Simulation summary

compound & symmetry & system & theory & remark & result \\
\hline
argutite (germania) & - & Ga$_{\mathrm{i}}$ diffusion, path: the lowest for long-range travel along one line, charge +3 & PBEsol & not checked against measurements & migration barrier 0.36 eV \\
Ge & Fd-3m & recoiling Ge atom, bonded to 4 Ge, 144-atom cell at 0 K, kicked about 3° off [110], 37° from pointing at a bonded neighbour, on a line that passes 0.2 Å from the Ge atom 4.0 Å ahead, one trajectory after a recoil of 32.6 eV & r2SCAN molecular dynamics & - & distance of the struck atom from its site (at 59.76 fs) 3.80 Å; distance of the struck atom from its site (at 88.85 fs) 5.10 Å; distance of the struck atom from its site (at 135.23 fs) 5.85 Å; distance of the struck atom from its site (at 197.81 fs) 5.70 Å; distance of the struck atom from its site (at 296.34 fs) 6.15 Å; distance of the struck atom from its site (at 448.29 fs) 6.92 Å \\
a free-standing (001) film of 6 cation layers cut from polar orthorhombic (Pca21) ZrO2 & - & polar axis c, with 1 × (O replaced by 2 F) on each face per 27 Å² cell, faces named by its polarization as cut & r2SCAN+rVV10 & not checked against measurements; the film left that phase as it relaxed, and what it became depends on the search & spacing between cation layers 1 and 2 (counted from the polarization's positive face) 2.653 Å; spacing between cation layers 2 and 3 (counted from the polarization's positive face) 2.632 Å; spacing between cation layers 3 and 4 (counted from the polarization's positive face) 2.633 Å; spacing between cation layers 4 and 5 (counted from the polarization's positive face) 2.632 Å; spacing between cation layers 5 and 6 (counted from the polarization's positive face) 2.653 Å \\
wurtzite GaN & P63mc & Mg on Ga's site next to interstitial F, in its lowest form at each charge & DD-r2SCAN & not checked against measurements & relaxation volume (charge -2, Fermi level at the valence band top) 11.6 Å³; relaxation volume (charge -2, Fermi level at the conduction band bottom) -0.4 Å³; slope of the formation energy with tensile biaxial strain in the (001) plane (charge -2, Fermi level at the valence band top) -173 meV/%; slope of the formation energy with tensile strain under uniaxial stress along [100] (charge -2, Fermi level at the valence band top, minimum over orientations) -63 meV/%; slope of the formation energy with tensile strain under uniaxial stress along [100] (charge -2, Fermi level at the valence band top, maximum over orientations) -56 meV/% \\
amorphous SiO2 with 4.1 OH per nm² & - & isopropoxodimethylaluminium adsorbed on a full inhibitor layer of bis(dimethylamino)dimethylsilane (bound by SiMe2(NMe2)2 + H* → SiC4H12N* + C2H7N; 2.1 per nm²), less one molecule per cell,, 1.45 nm² cell, gas at 10 Pa & transition-state theory on HSE06-D3(BJ)//r2SCAN+rVV10 & not checked against measurements; one patch of a glass that a learned potential made; the reference layer relaxed to a lower form; the slab has a lower form; with estimated vibrations & log10 of the equilibrium fractional coverage by the intact molecule, ignoring reactions (250 °C) -0.3 \\
aqueous C5H5N & - & singlet; ligand, in any protonation state: pyridine & ωB97M-V/SMD//B3LYP-D4 with 12 explicit outer waters & - & mean total intrinsic atomic orbital charge on the outer waters -0.12 e \\
isolated neutral B–Pt atom pair & - & lowest-lying state found, central collision (b = 0), energy in the centre-of-mass frame & scalar-relativistic LDA & not checked against measurements & distance of closest approach (at 300 eV) 0.624 Å; distance of closest approach (at 1000 eV) 0.4229 Å; distance of closest approach (at 3000 eV) 0.2771 Å \\
gaseous Al(NH2)3 & - & name: triamidoaluminium & CCSD(T)//ωB97X-D3(BJ) & not checked against measurements & adiabatic ionization energy 9.04 eV \\
an O vacancy in amorphous In-Ga-Zn oxide (In:Ga:Zn = 1:3:2) & - & 168-atom sample no. 8, Fermi level at the conduction band minimum, against ½O2 & DD-PBE0 & a learned potential made the glass; not checked against measurements & formation energy at the most stable site (charge +2) 3.71 eV; formation energy at the most stable site (charge 0) 2.94 eV \\
Σ3 (22$\bar{1}$)/(001) asymmetric tilt boundary about [1$\bar{1}$0] in CsCl-type IrAl & - & - & r2SCAN + Landauer transport & this method missed its lab check on pure metals' clean boundaries; may not be converged & specific resistance 9.60 fΩ m²; mean electron reflection probability (incident from the (22-1) grain) 74.6 %; mean electron reflection probability (incident from the (001) grain) 75.9 %; Landauer conductance per area 0.07839 ×10¹⁵ S/m² \\
amorphous In-Zn oxide (In:Zn = 1:3) & - & Zn atom (bonded to 4 O; 3.43 Å from the defect) at an O vacancy holding one H (charge -1; as H on metal; the missing O was bonded to 4 Zn; nearest metals Zn at 1.3 Å, Zn at 1.7 Å, Zn at 1.7 Å, Zn at 2.8 Å and In at 3.3 Å) & r2SCAN & such values missed their lab check; a learned potential made the glass; it may ionize in a larger cell; metals trap two of the electrons, and in HSE06 such forms are almost never as stable as charge +1; includes a lasting rearrangement of the glass & quadrupole coupling C_Q of ⁶⁷Zn 26.7 MHz; field-gradient asymmetry η 0.22 \\
gas-phase dissociative electron attachment e⁻ + Co(allyl)(CO)3 → Co(CO)3 + allyl⁻ & - & - & ωB97M-V//ωB97X-D3(BJ) & not checked against measurements; the double hybrid and the other functionals disagree & thermochemical threshold energy at 0 K 1.63 eV \\
parallel bilayer of Bi2Se3 on InSe sliding from AbbA BcAbC to AbbA CaBcA stacking & - & anion positions in capital letters, lowest plane first, strained to remove the lattice mismatch & r2SCAN+rVV10 & not checked against measurements & lattice constant 4.071 Å; biaxial strain of the InSe layer 1.66 %; biaxial strain of the Bi2Se3 layer -1.35 %; change in the electrostatic potential step (vacuum above minus below) 2.8 mV; switchable 2D polarization (half the magnitude of the change in the vertical dipole per area) 0.012 pC/m; interlayer binding energy (in AbbA CaBcA stacking) 16.28 meV/Å² \\
O-doped Σ9 (221)[1$\bar{1}$0] symmetric tilt grain boundary of fcc Ir & - & solute concentration at the boundary of 1 atom/0.89 nm² & PBEsol & only its sign in r2SCAN was checked against measurements & Rice-Wang change in the work of separation per solute atom (negative if embrittling) (solute left where the cleavage finds it) -2.74 eV \\
zinc-blende cadmium sulphide & - & Ti interstitial (Ti$_{\mathrm{i}}$) & r2SCAN with HSE06 band edges & a lower state may be missing; less sure for a partly filled d or f shell; an unsure finite-size correction & transition level above valence band (+4/+3) 0.56 eV; transition level below conduction band (+4/+3) 1.54 eV; transition level above valence band (+3/+2) 1.17 eV; transition level below conduction band (+3/+2) 0.94 eV \\
wurtzite-type AlN with magnesium substituted on 8.33% and hafnium on 8.33% of the cation sites & - & (0001) film, +1% epitaxial strain, one Al$_{40}$Mg$_4$Hf$_4$N$_{48}$ SQS supercell & LDA & not checked against measurements & lattice constant a 3.186 Å; lattice constant c 4.918 Å \\
ML GeS (structure type: SnS) & - & initially polar structure relaxed at +4% zigzag strain and fixed armchair cell length & LDA & not checked against measurements & lattice constant along the armchair axis 3.965 Å; lattice constant along the zigzag axis 3.864 Å; thickness between its outer atomic planes 2.39 Å; polar displacement of the metals along the armchair axis 0.341 Å; in-plane 2D polarization 328 pC/m; effective charge of a metal atom over its polar displacement 4.6 e \\
perovskite (CaTiO$_3$)_8 containing 1 substitutional Zr at Ti positions & - & fully relaxed & HSE06 on r2SCAN+rVV10 geometries & not checked against measurements & energy relative to 0.875 perovskite CaTiO3 + 0.125 perovskite CaZrO3 37.5 meV per formula unit \\
amorphous InGaZnO4 of low density (4.75 g/cm³) & - & Zn atom (neighbours O at 1.81, 1.86 and 2.03 Å; nearest metal In at 3.13 Å; 2.93 Å from the defect) at an O vacancy (charge +2; the missing O was bonded to 2 In, 1 Ga and 1 Zn; nearest metals Ga at 2.1 Å, In at 2.2 Å, In at 2.7 Å, Zn at 2.9 Å and Ga at 3.1 Å) & HSE06 ΔSCF on r2SCAN geometries & not checked against measurements; a learned potential made the glass; includes a lasting rearrangement of the glass; without the cell's charged background, about 0.2 eV higher per unit of positive charge & core-level Zn 2p binding-energy shift (relative to its element's mean in the defect-free film) 0.87 eV \\
solid La2(C4H14NSi2)6 (C4H14NSi2 has SMILES C[SiH](C)[N-][SiH](C)C) & - & molecular solid crystallizing in P$\bar{1}$, primitive cell containing 2 formula units & r2SCAN-D4//rev-vdW-DF2 & the same calculation in rev-vdW-DF2 missed its lab check on differences between like compounds; melting and decomposition are ignored; this method overstates metal-organics' vapor pressures, on average over tenfold & log10 of the vapor pressure in Pa (25 °C) -4.1; log10 of the vapor pressure in Pa (125 °C) 2.5; log10 of the vapor pressure in Pa (175 °C) 4.8; log10 of the vapor pressure in Pa (225 °C) 6.5; sublimation temperature at a vapor pressure of 1 Torr 390 K \\
Ag (elemental silver) & Fm$\bar{3}$m, No. 225 & Cr substitutional (Cr$_{\mathrm{Ag}}$) & RPBE + defect scattering theory & the functionals differ widely & residual resistivity in the dilute limit 1.53 μΩ cm per at.% \\
gaseous SeO(OH)2 & - & name: dihydroxooxoselenium & PBE0-D3(BJ)//ωB97X-D3(BJ) & not checked against measurements & vertical ionization energy 10.77 eV; adiabatic ionization energy 10.40 eV; adiabatic electron affinity (the anion is in loosely held pieces) 1.84 eV; anion vertical detachment energy (the anion is in loosely held pieces) 2.85 eV \\
the gas-phase reaction SiH2Cl2 + H2O → SiH2Cl(OH) + HCl & - & - & transition-state theory on r2SCAN-D4//PBE0-D3(BJ) & not checked against measurements; the barrier from the reactants' complex may be much higher & log10 of the rate per molecule in s⁻¹ under 100 Pa of the co-reactant (200 °C) -2.8; log10 of the rate per molecule in s⁻¹ under 100 Pa of the co-reactant (300 °C) -1.8; log10 of the rate per molecule in s⁻¹ under 100 Pa of the co-reactant (400 °C) -1.1 \\
α-Al2O3 & R-3c & S on O's site, net spin 1 μB at charge +3 and 0 μB at charge +2, in a metastable form at charge +3 & r2SCAN & one charge is never the lowest (negative U); one charge would lose its carrier to a band & mass-weighted displacement ΔQ between the charge states (+3/+2) 2.24 amu^½ Å; largest displacement of an atom between the charge states (+3/+2) 0.29 Å \\
AlH$_2$F(a) → AlHF(a) + H(a) on the Al-terminated (110) face of Al$_3$Ta & - & - & r2SCAN+rVV10//rev-vdW-DF2 & the same calculation in rev-vdW-DF2 missed its lab check; the top lies below the separated reactants or products & activation barrier from the adsorbed reactant 0.54 eV; energy of the transition state relative to the gas-phase reactant -1.79 eV \\
Zn at the Cu/TaN coincidence phase boundary, (111) plane of Cu against the Ta-terminated (0001) plane of WC-type TaN & - & A = 0.66 nm² per solute, coincidence lattice of 4:3 surface meshes, azimuthal rotation 30°, TaN strained by -0.6% and -0.6% & RPBE & not checked against measurements; an idealized interface, with no sites tried inside the TaN & segregation energy from a substitutional site in bulk Cu (negative if bound) (most stable site) -0.05 eV \\
an O vacancy near the interface of orthorhombic Hf0.5Zr0.5O2(100) on amorphous Al2O3 & - & 0.0 Å into the amorphous Al2O3 from interface 1, at a site bonded to 2 Al + 1 Hf + 1 Zr & HISS & one site in one model; the glass itself may hold the carrier; the same calculation in HSE06 missed its lab check & transition level above valence band of orthorhombic Hf0.5Zr0.5O2 (0/-1) 6.00 eV \\
isolated neutral Cu–Cs atom pair & - & lowest electronic state found, unrestricted calculation & scalar-relativistic Hartree-Fock & the basis may hold a barely bound electron too tightly; unlike r2SCAN's & net number of unpaired spins (0.4 Å apart) 2 \\
initially bare Cu(100), after adsorbing 15.8 H per nm² & - & removal of one surface atom as CuH(g), 1.01 nm² cell & r2SCAN+rVV10 & not checked against measurements; a rebuilt layer, which a real surface needn't reach; an upper bound & removal energy (at the easiest site found, with any ligands taken from the surface) 3.49 eV \\
additional copper atom in the amorphous LaAlO$_3$ matrix & - & charge state q = +1, arithmetic mean over cells & r2SCAN & a learned potential made the glass & Bader charge of Cu (at the start of migration) 0.57 e; net spin moment (at the start of migration) 0 μB; distance from Cu to its nearest atom (at the start of migration) 1.83 Å; strain energy of the glass (at the start of migration) 0.79 eV \\
solid Cu(C11H19O2)(C8H18Si2) (C11H19O2 has SMILES CC(C)CC(=O)C=C([O-])C(C)(C)C, C8H18Si2 has SMILES C[Si](C)(C)C#C[Si](C)(C)C) & - & molecular crystal, space group P21/c, 4 formula units per primitive cell & r2SCAN+rVV10//rev-vdW-DF2 & the same calculation in rev-vdW-DF2 missed its lab check on differences between like compounds & static sublimation energy (no vibrations) 146.3 kJ/mol; sublimation enthalpy at 298 K 142.4 kJ/mol \\
reaction Ru(tmm)(CO)3* + O* → Ru(CH2C(CH)CH2)(CO)3* + OH* on Ru(0001) precovered with 10.1 O per nm² & - & 1.59 nm² cell, tmm: trimethylenemethane & RPBE//rev-vdW-DF2 & - & activation barrier from the separately adsorbed reactants 1.88 eV \\